With r2SCAN+rVV10, with independent particles, we obtain for β-silver telluride in P21/c a k_film(365 nm) of 2.55 and a film n at 365 nm of 3.05.

With r2SCAN+rVV10, we obtain for PbHoCuSe3 in Pnma a shear modulus of 27 GPa and a Young modulus of 71 GPa.

Calculations on Gd2ZrO5 in Cmcm with r2SCAN, with HSE06's ε∞ yield a low-frequency dielectric constant of 12.9.

With r2SCAN+rVV10, we obtain for Y3InO6 in R-3 a ΔH_f of -3.41 eV atom⁻¹.

With Eliashberg theory (on r2SCAN's linear response, with PBEsol's spin-orbit correction), we obtain for inverse perovskite La3SnN a r2SCAN electronic specific heat coefficient γ, including any spin-orbit correction of 11.89 mJ/(mol K²), a superconducting transition temperature from anisotropic Eliashberg theory in r2SCAN, including any correction for spin-orbit coupling of 1.9 K, an EPC constant λ of 0.60, an isotropic Eliashberg T_c of 1.9 K, a spread of the SC gap Δ(k) over the FS (r2SCAN, incl. any SOC correction) of 37 % and a clean-limit λ_L (r2SCAN, SOC-corrected where applicable) of 61 nm.

Calculations on neodymium scandate in Pnma with PBE0 yield a ΔH_f of -3.66 eV atom⁻¹.

Calculations on SrTcN3 in C2/c with r2SCAN yield a CB to CB+1 separation ΔE at the CBM k-point of 0.20 eV, a smallest separation ΔE_min to the next band for near-edge hole states of 0.04 eV, a minimum eigenvalue of the hole effective-mass tensor of 3.31 m₀, a hole effective mass in the heaviest direction of 5.94 m₀, an energy separation between the VBM and the opposite-spin valence band edge of 0.00 eV and an energy separation to the next band at the valence band maximum of 0.20 eV.

Calculations on NaInCl3 in R3 with perturbation theory (r2SCAN) yield a high-frequency dielectric constant used as input to AMSET of 3.2.